According to transition-state theory on rev-vdW-DF2//r²SCAN+rVV10, the etch step (*O)2Si(OH)2 + H2O(g) + H2O(g) → (*O)Si(OH)3 + *OH + H2O(g) (H2O breaking the Si-O back bond, with a second H2O as the proton's relay; once the site has reacted with 1 H2O) on α-cristobalite SiO2(101) with 4.9 NH2 per nm² (1.63 nm² cell) (remark: r2SCAN+rVV10 missed its lab check on barriers; a higher saddle may lie on the way; a lower path may exist; the products lie above the transition state; the surface is metastable, as it has a lower form) has a log10 of the rate constant in s⁻¹ for passage from the adsorbed state through the TS at 25 °C of -4.4, a log10 of the rate constant in s⁻¹ for passage from the adsorbed state through the TS at 250 °C of 1.9 and a log10 of the rate constant in s⁻¹ for passage from the adsorbed state through the TS at 600 °C of 5.1.